* CrP<sub>2</sub> (chromium diphosphide) (C2/m, no. 12), interstitial oxygen atom: r²SCAN binding energy of a single interstitial O atom -0.35 eV, effective volume of one added oxygen atom 11.9 Å3, total magnetic moment of the cell with one extra O atom relative to the pristine cell 0.78 μB
* Ta<sub>2</sub>V<sub>3</sub>C<sub>4</sub> (C2/m, no. 12), interstitial phosphorus atom: r²SCAN (remark: with one C atom pushed out of its site) effective volume of one added phosphorus atom 14.9 Å3
* Sr3Pd4Sb4 (Immm), (103) surface: r²SCAN surface energy per unit area 0.7 J m⁻²
* Y<sub>2</sub>FeCrO<sub>6</sub> (P2<sub>1</sub>/c, no. 14): r²SCAN ΔE vs. competing phases 3 meV per atom
* HfMnFe<sub>4</sub> (F-43m, no. 216): r²SCAN atomic volume 13 Å3/atom
* RbK2GdV2O8 (P-3m1, no. 164): r2SCAN+U bulk modulus 49 GPa
* gamma-YPS (P2<sub>1</sub>/c, no. 14): r²SCAN net magnetic moment μ 0.0 μ_B/atom
* VS<sub>4</sub>I (C2/c, no. 15): r²SCAN atomic volume 30 Å3/atom
* Ir<sub>2</sub>SbO<sub>6</sub> (C2/m, no. 12): r2SCAN+rVV10 maximum on-site magnetic moment 0.26 μB, saturation magnetic polarisation J<sub>s</sub> 0.00 T
* AgZnGaSe<sub>3</sub> (Cc, no. 9), (13-3) facet: r²SCAN surface energy per unit area 0.3 J m⁻²
* Ce4SnSb2 (I-42d): r2SCAN+rVV10 volumetric mass density 6.94 g/cm³, ΔE vs. competing phases -2 meV per atom, E<sub>coh</sub> per atom 4.85 eV atom⁻¹, electronic density of states at the Fermi level N(E<sub>F</sub>) 0.66 per eV per atom
* Pd<sub>3</sub>Pt<sub>2</sub>Sb (Cmmm, no. 65), (130) facet: r²SCAN surface energy per unit area 1.4 J m⁻²